According to r2SCAN and HSE06, Cu$_2$Mg(PO$_4$)$_2$ (P1, triclinic) (remark: signs depend on the cell's orientation) has a piezoelectric stress coefficient (e11) of -0.01 C/m², a piezoelectric stress coefficient (e12) of 0.33 C/m², a piezoelectric stress coefficient (e13) of 0.45 C/m², a piezoelectric stress coefficient (e14) of 0.00 C/m², a piezoelectric stress coefficient (e15) of 0.04 C/m² and a piezoelectric stress coefficient (e16) of 0.13 C/m².
According to r²SCAN, Sr$_4$O(SeO$_3$)Se$_2$ (Pm, monoclinic) (remark: signs depend on the cell's orientation) has a piezoelectric stress coefficient (e11) of -0.36 C/m², a piezoelectric stress coefficient (e12) of 0.02 C/m², a piezoelectric stress coefficient (e13) of -0.04 C/m², a piezoelectric stress coefficient (e15) of 0.04 C/m², a piezoelectric stress coefficient (e24) of -0.17 C/m² and a piezoelectric stress coefficient (e26) of 0.01 C/m².
According to r²SCAN, Li2SeO4·H2O (P21) (remark: signs depend on the cell's orientation) has a piezoelectric stress coefficient (e34) of 0.14 C/m² and a piezoelectric stress coefficient (e36) of 0.00 C/m².
At the r²SCAN level, half-Heusler HfCoBi (remark: signs depend on the cell's orientation) shows a piezoelectric stress coefficient (e14) of -0.65 C/m².
At the r²SCAN level, CaSbF$_5$ (Cc, monoclinic) (remark: signs depend on the cell's orientation) shows a piezoelectric stress coefficient (e11) of -0.35 C/m², a piezoelectric stress coefficient (e12) of -0.04 C/m², a piezoelectric stress coefficient (e13) of 0.08 C/m², a piezoelectric stress coefficient (e15) of 0.03 C/m², a piezoelectric stress coefficient (e24) of -0.18 C/m² and a piezoelectric stress coefficient (e26) of -0.11 C/m².
At the r²SCAN level, ScInSeS (R3m, rhombohedral) (remark: signs depend on the cell's orientation) shows a piezoelectric stress coefficient (e15) of 0.61 C/m², a piezoelectric stress coefficient (e22) of -0.05 C/m², a piezoelectric stress coefficient (e31) of 1.64 C/m² and a piezoelectric stress coefficient (e33) of 3.66 C/m².
At the r2SCAN+rVV10 and HSE06 level, Na6MnSe4 (P63mc) (remark: signs depend on the cell's orientation) shows a piezoelectric stress coefficient (e15) of 0.12 C/m², a piezoelectric stress coefficient (e31) of 0.15 C/m² and a piezoelectric stress coefficient (e33) of -0.37 C/m².
According to r2SCAN+rVV10 and r2SCAN, BaCaAuBi (F-43m) (remark: signs depend on the cell's orientation) has a piezoelectric stress coefficient (e14) of 0.34 C/m².